formula & space group & theory & E$_{surf}$ [J/m2] \\
\hline
Cd1 Cu2 S1 Se3 Si1 (010) surface & Cm & r²SCAN & 0.54 \\